Within ωB97M-V without VV10//ωB97X-D3(BJ), gaseous Y(OH)(OEt)2 (name: diethoxo(hydroxo)yttrium) is found to have a dipole moment of 0.22 D. Within rev-vdW-DF2, gaseous La(C12H22NO2)3 (C12H22NO2 has SMILES CCC(C=C([O-])C(C)(C)C)=NCCOC) (from the crystal with space group P-1, 2 formula units per primitive cell, hypothetical packing copied from the Nd analogue) is found to have a dipole moment of 2.20 D, a mean La-O bond length of 2.534 Å and a mean La-N bond length of 2.641 Å.